First-principles data

Ruddlesden-Popper Sr2TiO4
functional: r²SCAN
crystallographic density D_x: 5.00 g cm⁻³
E_hull (compound itself excluded from the hull): -11 meV/atom
experiment: density 4.7 g/cm³

ordered Bi2Sn0.25Ge1.75Se5 (P3m1)
functional: LDA
crystallographic density D_x: 7.25 g cm⁻³
E_hull (compound itself excluded from the hull): 11 meV/atom
DOS at the Fermi level: 0.00 per eV per atom

ScInS3 (P-1)
functional: r2SCAN+rVV10
crystallographic density D_x: 3.74 g cm⁻³
E_hull (compound itself excluded from the hull): 73 meV/atom
E_coh: 4.64 eV per atom

LaCrO4 (P21/c)
functional: r2SCAN+rVV10
crystallographic density D_x: 5.21 g cm⁻³
E_hull (compound itself excluded from the hull): -2 meV/atom
E_coh: 6.11 eV per atom